KrF3 (space group P21/c) by r2SCAN+D3(BJ) (remark: doubtful) → electron band mass 3.21 m0
FeCoNi2 (space group I4/mmm), +2.4% biaxial strain in the (001) plane by AM05 → density of states N(E) averaged over approximately E_F ± 0.2 eV 0.873 states/eV per atom, average electron speed at the Fermi level 2.760 10⁵ m/s, spin polarization near the Fermi level -64.68 %, maximum local spin moment 2.733 μ_B
LiRbTeBr4Cl2 (space group C2) by MACE-MPA-0+D3(BJ) (machine-learned potential) → heat of formation -1.30 eV atom⁻¹
Pt6MnCr (space group P4/mmm) by LDA → magnetic moment 0.82 Bohr magnetons per atom